orthorhombic Ge4TeSe3 (Pmn21) / r2SCAN / r2SCAN high-frequency relative permittivity 29.97
Ni3Ir2Pt2 (R-3m) / r2SCAN / atomic volume 13 A^3/atom
La3InB (Pm-3m), compare: mixture / BEEF-vdW / BEEF-vdW formation energy -0.171 eV/atom / BEEF-vdW ensemble spread in E_form 0.100 eV/atom / spread in the energy relative to the mixture of competing phases 71 meV/atom / ensemble fraction with E < E(competing-phase mixture) 0.00 %
orthorhombic ZrP2 (Pnma), interstitial H / r2SCAN / binding energy of a single interstitial H atom -1.18 eV / partial atomic volume of a single added H atom 6.9 Å^3 / change in total magnetization of the cell upon insertion of one H atom 0.00 μ_B